Computed values

- rutile magnesium fluoride, Sr(Mg): HSE06 (remark: this charge state isn't settled) nearest-neighbour distance dNN of Sr (neighbour: F), charge 0 2.25 Å, off-center distance of the Sr dopant, charge state 0 0.02 Å